First-principles data

## oxygen vacancy near the Al2O3/GaN(0001) interface, a-Al2O3/GaN(0001) Ga-face, interface 1, 2.7 Å into the a-Al2O3, site bonded to 3 Al
DFT-HSE06 results
remark: one site in one model; shallow levels aren't counted; includes a wider rearrangement of the stack; a lower structure may be missing
thermodynamically stable charge state for all Fermi levels in the GaN gap: 2 e

## near-interface V_O, SiO2 on the polar faces of GaN, a-SiO2/GaN(0001) Ga-face, interface 1, 4.4 Å into the a-SiO2, site bonded to 2 Si
TASK results
remark: one site in one model; shallow levels aren't counted; the defect moves or rebonds away from this site
thermodynamically stable charge state for all Fermi levels in the GaN gap: 2 e